* Nb3F8 in P-3m1: hybrid DFT (HSE06) calculated E_g (direct) 1.96 eV
* PbNb₂O₆ in No. 60: hybrid DFT (HSE06) static dielectric constant 36; vs experiment: PbNb2O6 (phase not stated): static permittivity = 225 (ceramic)